Calculated properties

aminated m-HfO2(001) slab carrying bridge-bonded NH2 (3.8 nm⁻²) and bridge-bonded OH (3.8 nm⁻²), reaction O-H* + MoO2Cl2 → O-MoO2Cl* + HCl at a full inhibitor layer of aniline (bound by aniline + NH2* → C6H6N* + NH3; 3.8 per nm²), less one molecule per cell,, 1.06 nm² supercell
functional: r2SCAN+rVV10
remark: not checked against measurements; the slab has a lower form
reaction energy including product desorption, relative to the separated reactants: -0.66 eV